Simulation summary

Crystal	Space group	Method	Calculated band gap [eV]
Na2Ag2NpS4	C2/m	HSE06	2.0
orthorhombic HfAsSe	Immm	HSE06	0.0
anhydrite-type NaClO$_4$	-	HSE06	7.9
monoclinic MgZnV$_2$O$_6$	Cm	HSE06	3.2
orthorhombic KIn(TeO$_3$)$_2$	Pnma	HSE06	4.1
Sb17S27	P1	HSE06	0.0
monoclinic MnPd$_3$Te$_8$	C2/m	HSE06	0.0
Rb2CeAcS4	P2/m	r²SCAN+rVV10	1.0
triclinic TlFeTc$_2$O$_8$	P$\bar{1}$	r²SCAN+U	0.0
monoclinic Tl$_2$Ti$_2$O$_5$	C2/m	HSE06	3.3
Ni6Rh2Pt	C2/m	HSE06	0.0
Li2C2O2N8·4H2O	P-1	HSE06	4.4